DFT results

We ran DFT-r2SCAN on Pd5Cu2Zn2 (Cm) and found that its mean Bader basin volume (Pd) is 15.8 Å³, its mean Bader basin volume (Cu) is 11.6 Å³ and its mean Bader basin volume (Zn) is 11.4 Å³. When Ga$_3$Ir$_2$Mg$_2$ (C2/m) is calculated with DFT-r2SCAN, the elastic constant (C46) is 7.8 GPa. When C$_{12}$H$_{14}$Cl$_2$N$_4$Pd$_2$ (P2$_1$/c) is calculated with r2SCAN+rVV10, the electron mass (at 30° from the normal to the bc plane) is 5.3 m_e and the electron mass (at 6° from [10−1]) is 10 m_e. We ran r2SCAN+rVV10 on RhLa$_6$Se$_5$ (C2/m) and found that its reflectance (450 nm) is 31 %, its reflectance (550 nm) is 19 %, its reflectance (633 nm) is 25 % and its reflectance (650 nm) is 26 %. When Pd$_3$Ca$_2$As$_3$ (Immm) is calculated with DFT-r2SCAN, the volume is 20 Å³/atom. When Ga$_2$BaO$_4$ (C2) is calculated with DFT-r2SCAN, the nearest neighbours (Ga–O) is 1.80 Å and the nearest neighbours (Ba–O) is 2.59 Å. We ran DFT-r2SCAN on Zn$_2$AuHf (Cmcm) and found that its mean Bader charge (Hf) is 1.66 e, its mean Bader charge (Au) is -1.49 e and its mean Bader charge (Zn) is -0.09 e. We ran DFT-r2SCAN on UCeSbN$_2$ (I4mm) and found that its electrons per atom (filled shells, Ce 5d) is 1.8, its band centre from the Fermi level (filled shells, Ce 5d) is -3.51 eV, its electrons per atom (filled shells, Ce 4f) is 1.0, its band centre from the Fermi level (filled shells, Ce 4f) is -1.56 eV, its electrons per atom (filled shells, U 6d) is 2.0 and its band centre from the Fermi level (filled shells, U 6d) is -3.88 eV. We ran DFT-r2SCAN on GaZn$_2$Ti$_3$ (Cmmm) (remark: metallic, and in good metals electrons carry most of the heat) and found that its bulk over shear modulus is 1.80, its longitudinal sound speed is 5.77 km/s, its transverse sound speed is 3.26 km/s, its mean sound speed is 3.63 km/s, its Debye temperature is 433 K and its minimum lattice thermal conductivity is 1.1 W/(m K). We ran r2SCAN+rVV10 on Al$_2$CdTe$_3$Se (P1) and found that its distance to the next valence band is 0.01 eV. We ran r2SCAN+rVV10 on FrTl5I6 (C2/m, #12) and found that its field gradient Vzz (Fr) is -4.57 ×10²¹ V/m² and its field gradient's asymmetry (Fr) is 0.13. When In$_3$Rh$_2$ (P$\bar{3}$m1) is calculated with DFT-r2SCAN, the nearest neighbours (Rh–In) is 2.72 Å. We ran r2SCAN+rVV10 on C$_{18}$H$_{15}$BrO$_3$ (P2$_1$) and found that its electrons per atom (filled shells, Br 4p) is 5.0 and its band centre from the valence band top (filled shells, Br 4p) is -2.49 eV. When CaNiIrSi2 (I-4m2) is calculated with DFT-r2SCAN, the shear modulus is 73.7 GPa, the Young's modulus is 185 GPa, the Poisson ratio is 0.26, the density is 7.23 g/cm³, the hydrostatic bulk modulus is 127 GPa and the universal anisotropy index is 0.17. We ran r2SCAN+rVV10 on Nb$_2$CuTe$_4$ (P3m1) and found that its interband ε2 (0.5 eV) is 11, its interband ε2 (0.75 eV) is 1.8, its interband ε2 (1 eV) is 0.76, its interband ε2 (1.25 eV) is 1.6, its interband ε2 (1.5 eV) is 9.4 and its interband ε2 (2 eV) is 12. When Ga$_2$Zn$_{12}$Mg$_5$ (C2/m) is calculated with DFT-r2SCAN, the plasma frequency is 5.49 eV, the rms Fermi velocity is 8.32 ×10⁵ m/s, the resistivity times mean free path is 14.7 ×10⁻¹⁶ Ω m², the lowest plasma frequency is 5.30 eV, the highest plasma frequency is 5.76 eV and the resistivity times mean free path along best axis is 14.1 ×10⁻¹⁶ Ω m². When C$_3$H$_6$BiI$_2$NS$_2$ (C2/c) is calculated with r2SCAN+rVV10, the mean Bader charge (N) is -1.28 e, the mean Bader charge (H) is 0.07 e, the mean Bader charge (Bi) is 1.28 e, the mean Bader charge (C) is 0.28 e, the mean Bader charge (S) is -0.14 e and the mean Bader charge (I) is -0.48 e. When GaF$_2$ (C2/c) is calculated with DFT-r2SCAN, the hole mass (at 6° from c) is 0.93 m_e, the hole mass (along b) is 2.1 m_e and the hole mass (at 6° from the normal to the bc plane) is 12 m_e. When EuSe2O5 (P-1) is calculated with DFT-r2SCAN, the mean Bader basin volume (Eu) is 16.2 Å³, the mean Bader basin volume (Se) is 16.9 Å³ and the mean Bader basin volume (O) is 14.5 Å³. We ran DFT-r2SCAN on NiTi$_6$As$_2$ (P$\bar{6}$2m) and found that its nearest neighbours (Ti–Ni) is 2.41 Å and its nearest neighbours (Ti–As) is 2.65 Å. When Zn4P6N12Se (I-43m) is calculated with DFT-r2SCAN, the mean Bader basin volume (Zn) is 11.5 Å³, the mean Bader basin volume (P) is 3.4 Å³, the mean Bader basin volume (N) is 14.9 Å³ and the mean Bader basin volume (Se) is 32.8 Å³. When SnIn$_{15}$Mg$_4$ (P4/mmm) is calculated with DFT-r2SCAN, the electrons per atom (filled shells, Sn 5p) is 2.2 and the band centre from the Fermi level (filled shells, Sn 5p) is -3.21 eV. When NpPO$_4$Cl (C2/m) is calculated with DFT-r2SCAN, the sizes of spin moments (with spin-orbit coupling, Np) is 2.46 μB. We ran DFT-r2SCAN on SnNiNd (Pnma) and found that its electrons per atom (filled shells, Sn 5p) is 3.0 and its band centre from the Fermi level (filled shells, Sn 5p) is -2.38 eV.